{"compound": "YCrF6", "space_group": "C2/m", "method": "r2SCAN+U+rVV10", "remark": "elastically unstable", "mass per unit volume [g/cc]": 4.16}
{"compound": "Cs2I6U", "space_group": "Fm-3m", "method": "HSE06 hybrid DFT", "maximum absolute local magnetic moment on U (atomic-sphere integration) [μ_B]": 2.02}
{"compound": "Fe2LuSi2", "space_group": "I4/mmm", "method": "r2SCAN meta-GGA", "mean ε2 over 800–2500 nm (interband only, no Drude term)": 28}
{"compound": "GeS4Tl4", "space_group": "Cc", "method": "HSE06 hybrid DFT", "theoretical lowest direct bandgap [eV]": 2.50, "theoretical Eg (with SOC) [eV]": 2.11, "theoretical minimum direct band gap with spin-orbit coupling [eV]": 2.28, "lab value": "GeS4Tl4 (phase not stated): band gap = 2.1 eV"}
{"compound": "La3O3S", "space_group": "R-3", "method": "r2SCAN meta-GGA", "pressure derivative of the band gap [meV/GPa]": 13.5, "theoretical slope of Eg versus the natural logarithm of volume [eV]": -1.20, "theoretical V(∂Eg^dir/∂V) [eV]": -0.70, "bulk modulus (K) [GPa]": 89.2}
{"compound": "AgMnIO6", "space_group": "P312", "method": "r2SCAN meta-GGA", "average Bader volume per Ag atom [Å^3]": 18.0, "average Bader volume per Mn atom [Å^3]": 6.8, "average Bader volume per I atom [Å^3]": 8.9, "average Bader volume per O atom [Å^3]": 13.3}
{"compound": "AlHfMoTi", "space_group": "F-43m", "method": "r2SCAN meta-GGA", "imaginary dielectric function ε2 (interband only) at 0.5 eV": 20, "imaginary dielectric function ε2 (interband only) at 0.75 eV": 21, "imaginary dielectric function ε2 (interband only) at 1 eV": 43, "imaginary dielectric function ε2 (interband only) at 1.25 eV": 49, "imaginary dielectric function ε2 (interband only) at 1.5 eV": 34, "imaginary dielectric function ε2 (interband only) at 2 eV": 20}
{"compound": "Ge2Ni2Yb", "space_group": "I4/mmm", "method": "r2SCAN meta-GGA", "average Bader volume per Yb atom [Å^3]": 15.5, "average Bader volume per Ni atom [Å^3]": 13.8, "average Bader volume per Ge atom [Å^3]": 18.2}
{"compound": "Br6HoInPb", "space_group": "P-31c", "method": "r2SCAN+rVV10", "minimum Ho–Br interatomic distance [angstrom]": 2.78, "minimum Pb–Br interatomic distance [angstrom]": 3.02, "minimum In–Br interatomic distance [angstrom]": 3.24}
{"compound": "yttrium molybdate (Y2Mo3O12)", "space_group": "C2/c", "method": "r2SCAN meta-GGA", "K/G": 2.29, "longitudinal sound velocity vL [km/s]": 5.10, "transverse speed of sound [km/s]": 2.68, "vm [km/s]": 3.00, "Debye temperature [K]": 376, "amorphous limit of the lattice thermal conductivity [W/(m·K)]": 1.0}
{"compound": "CoSn4", "space_group": "P3121", "method": "r2SCAN meta-GGA", "minimum Co–Sn interatomic distance [angstrom]": 2.65}
{"compound": "BaGe2RhRu", "space_group": "I-4m2", "method": "r2SCAN meta-GGA", "reflectivity at 450 nm [%]": 40, "reflectivity at 550 nm [%]": 44, "reflectivity at 633 nm [%]": 43, "reflectivity at 650 nm [%]": 43}
{"compound": "Fe2LaO7Sr2", "space_group": "I4/mmm", "method": "HSE06 hybrid DFT", "maximum absolute local magnetic moment on Fe (atomic-sphere integration) [μ_B]": 3.77, "maximum absolute local magnetic moment on O (atomic-sphere integration) [μ_B]": 0.15}
{"compound": "Ge2PdZr2", "space_group": "P4/mbm", "method": "r2SCAN meta-GGA", "Zr 4d PDOS at EF (states/eV/Zr atom)": 0.98, "Pd 4d PDOS at EF (states/eV/Pd atom)": 0.37, "Ge 4s PDOS at EF (states/eV/Ge atom)": 0.005, "Ge 4p PDOS at EF (states/eV/Ge atom)": 0.12}
{"compound": "Ba2LaO6Ru", "space_group": "C2/m", "method": "r2SCAN meta-GGA", "barium 5p occupation number per atom": 5.9, "mean energy of the filled barium 5p states measured from the valence band edge [eV]": -11.54, "lanthanum 5d occupation number per atom": 1.4, "mean energy of the filled lanthanum 5d states measured from the valence band edge [eV]": -3.02, "lanthanum 4f occupation number per atom": 0.3, "mean energy of the filled lanthanum 4f states measured from the valence band edge [eV]": -1.96}
{"compound": "KNa2PS4", "space_group": "I-42m", "method": "r2SCAN+rVV10 shifted to the HSE06 gap", "lowest photon energy with direct absorption coefficient α_dir ≥ 1 μm⁻¹ [eV]": 4.55, "theoretical excess of the optical onset over the energy gap [eV]": 0.85, "lowest photon energy with direct absorption coefficient α_dir ≥ 10 μm⁻¹ [eV]": 5.39, "α_direct at λ = 589 nm [per μm]": 0.00, "ideal solar conversion efficiency of a 0.5 micron thick PV cell without phonon-assisted absorption [%]": 0.0}
{"compound": "LaY3", "space_group": "P63/mmc", "method": "r2SCAN meta-GGA", "average Bader volume per La atom [Å^3]": 36.8, "average Bader volume per Y atom [Å^3]": 34.4}
{"compound": "GeTiV", "space_group": "P4/nmm", "method": "r2SCAN meta-GGA", "slope of ln(magnetic moment) vs. ln(volume)": 13.4, "bulk modulus (K) [GPa]": 147}
{"compound": "Cr2Rh3Ir3", "space_group": "P-6m2", "method": "r2SCAN meta-GGA", "theoretical Eg (with SOC) [eV]": 0.00}
{"compound": "CeFe4Sb12", "space_group": "Im-3", "method": "r2SCAN meta-GGA", "ΔEf [eV per atom]": -0.12}
{"compound": "BaGaIn2Ru", "space_group": "P4/mmm", "method": "r2SCAN meta-GGA", "minimum Ru–Ga interatomic distance [angstrom]": 2.44, "minimum Ru–In interatomic distance [angstrom]": 2.59, "minimum Ba–In interatomic distance [angstrom]": 3.55}
{"compound": "Fe(BF4)2", "space_group": "C2/m", "method": "r2SCAN+U+rVV10", "average Bader volume per Fe atom [Å^3]": 10.6, "average Bader volume per B atom [Å^3]": 1.0, "average Bader volume per F atom [Å^3]": 13.9}
{"compound": "AgGa5Te8", "space_group": "C2", "method": "r2SCAN+rVV10 shifted to the HSE06 gap", "index of refraction at 589 nm approximately perpendicular to the bc-plane": 3.80, "principal index of refraction at λ = 589 nm with vibration direction 8° from c": 3.82, "RI at 589 nm (along b)": 3.85}
{"compound": "Fe5Ni4", "space_group": "I4/mmm", "method": "r2SCAN meta-GGA", "imaginary dielectric function ε2 (interband only) at 0.5 eV": 46, "imaginary dielectric function ε2 (interband only) at 0.75 eV": 31, "imaginary dielectric function ε2 (interband only) at 1 eV": 30, "imaginary dielectric function ε2 (interband only) at 1.25 eV": 30, "imaginary dielectric function ε2 (interband only) at 1.5 eV": 27, "imaginary dielectric function ε2 (interband only) at 2 eV": 21}